Simulation summary

compound  symmetry  system  functional  remark  average electron effective mass [m_0]
PbSnMg2Se4  R3m, rhombohedral  -  DFT (PBEsol)  doubtful: the gap is so narrow that the bands may be inverted  0.26
NaZnCdInS4  P1, triclinic  80% unlike-species pairs, P1 ordering  DFT (PBEsol)  doubtful: it relaxed to a cell whose proportions differ from the given one's by over 8%  0.16
Mg8TiSi3O16  Pm, monoclinic  -  DFT (r2SCAN)  doubtful  8.17
LaTaN2O  Fmmm  +1.5% uniaxial strain along [100]  DFT (r2SCAN)  -  0.38
Hf4SnS5Se5  P3m1, trigonal  -  r2SCAN+D3(BJ)  -  0.52
Ge4Sn2STe5  P3m1, trigonal  -  DFT (PBEsol)  doubtful: the gap is so narrow that the bands may be inverted  0.18
carbon dioxide-III  Cmce, orthorhombic  -  mTASK  -  2.08
Ca4H6BrCl  C2/m, monoclinic  +3% uniaxial deformation along [010]  DFT (PBEsol)  -  0.57
Ga4AlAs3Sb2  Imm2, orthorhombic  under 0.5 GPa  DFT (r2SCAN)  -  0.05
SnO  Cmce  at 2 GPa  r2SCAN+D3(BJ)  -  0.28
TlPbI2Br  Pmmm, orthorhombic  under 1.5 GPa  DFT (r2SCAN)  doubtful  0.55
ScInN2  P3m1, trigonal  -3.6% uniaxial deformation along [0001]  DFT (PBEsol)  -  0.17
YScTl2Se4  P2/m, monoclinic  -  DFT (PBEsol)  -  0.71
C10H8Cl2CuI2N2  P-1, triclinic  -  HSE06+D3(BJ)  doubtful  2.96
Na2PuCl6  C2/m  -  PBEsol+U+D4  doubtful  9.24
Al4SbAs3  Amm2  -  DFT (PBEsol)  -  0.14
Sr2SI2  R-3m, rhombohedral  -  BEEF-vdW  -  0.85
cubic potassium cadmium fluoride  -  -  r2SCAN+rVV10  -  0.46
Al4ZrGeS10  Amm2, orthorhombic  -  TASK  doubtful  1.24
SnW2O8  P-3m1  -  r2SCAN+D3(BJ)  -  1.75
NiTa2Cl12  P-1, triclinic  -1.2% uniaxial deformation along [100]  r2SCAN+rVV10  doubtful  3.90
InBN2  P3m1, trigonal  same cell size and shape as GaBN2  DFT (PBEsol)  -  0.31
MgGeP2  I-42d  +3% biaxial strain in the (001) plane, other dimensions held  SCAN  doubtful  0.37
Be2SSe  I-42d  -3% biaxial strain in the (100) plane, other dimensions held  GLLB-SC  doubtful  0.35